Simulation summary

rev-vdW-DF2//r2SCAN+rVV10 predicts that SnCl4 adsorbed on α-cristobalite SiO2(101) with 4.9 single silanols per nm² (coverage 0.61 per nm², intact) (remark: the same calculation in r2SCAN+rVV10 missed its lab check) has an adsorption energy E_ads (negative = exothermic) of -0.51 eV. r2SCAN+rVV10 gives clean alpha-phase Al2O3(0001) substrate after CH2F2 adsorption (intact molecule, surface coverage 0.73 nm^-2) (remark: not checked against measurements) an adsorption energy E_ads (negative = exothermic) of -0.95 eV.